DFT results

With LDA, we obtain for Ga-doped wurtzite AlN with Ga on 66.7% of cation sites (stress-free, one quasi-random Ga32Al16N48 cell, lowest unconstrained path found for polarization reversal in 48 formula units) (remark: not checked against measurements) a polarisation switching barrier of 113.6 meV per formula unit.
With r2SCAN+rVV10//rev-vdW-DF2, we obtain for the CH3C adsorbate on the Hf/N-terminated HfN(100) facet (remark: the same calculation in rev-vdW-DF2 missed its lab check; the program warned about an electronic state) a formation energy with CH4(g) and H2(g) as reference states of 2.80 eV.